Computed values

Ge diffusion within the Σ5 symmetric tilt grain boundary with (210) boundary plane and [001] tilt axis in fcc Cu was studied in PBEsol (remark: the same calculation in r2SCAN missed its lab check), where its migration barrier of the pair of substitutional Ge and a vacancy on Cu sites (along [001]) equals 0.58 eV, its migration barrier of the pair of substitutional Ge and a vacancy on Cu sites (along [1-20]) equals 0.58 eV, its migration barrier of the Ge interstitial or interstitialcy (along [001]) equals 0.67 eV and its migration barrier of the Ge interstitial or interstitialcy (along [1-20]) equals 0.98 eV.